Simulation summary

C8H12HgN2S2 (C2/c) by r2SCAN+rVV10 -> mean electron effective mass 0.50 m_e